Fe3NS2 in C2; DFT (r2SCAN); energy above the convex hull of competing phases 59 meV/atom; N(E_F) 0.25 per eV per atom
trigonal CuAl3O5 in P-3m1; DFT (r2SCAN); mean atomic volume 9.5 Å³ per atom
tetragonal SnGeO4 in I4_1/a; DFT (r2SCAN); net magnetization 0.00 μ_B/atom
tetragonal Sr8Fe3Ga4CrP4O12 in P-42m; DFT (r2SCAN) (remark: the magnetic order is undecided); net magnetization 0.00 μ_B/atom
Nb3Pd in Pm-3n; DFT (r2SCAN); compression modulus 195 GPa
orthorhombic TiSi3 in Cmcm; DFT (r2SCAN); mean atomic volume 16.0 Å³ per atom
orthorhombic NaHgBi in Pnma, (010) face; r2SCAN+rVV10; E_vac − E_F 3.49 eV
orthorhombic silver(I) selenate (Ag2SeO4) in Pnma; DFT (r2SCAN); mass density 5.93 g cm⁻³; energy above the convex hull of competing phases 20 meV/atom; E_coh 3.32 eV per atom